An O atom (neighbours Ga at 1.94 Å (which has 5 O), Zn at 2.06 Å (4 O), In at 2.25 Å (5 O), In at 2.31 Å (5 O); 2.73 Å from the defect) at an O vacancy holding one H (charge +1; as H on metal; the missing O was bonded to 3 In and 1 Zn; nearest metals Zn at 2.0 Å, In at 2.0 Å, In at 2.7 Å, In at 3.1 Å and Ga at 3.3 Å) in amorphous InGaZnO4 (cooled at 3 K/ps) was studied in LAK ΔSCF on r2SCAN geometries (remark: not checked against measurements; a learned potential made the glass; without the cell's charged background, about 0.2 eV higher per unit of positive charge), where its core-level O 1s binding-energy shift (relative to its element's mean in the defect-free film) equals 0.17 eV.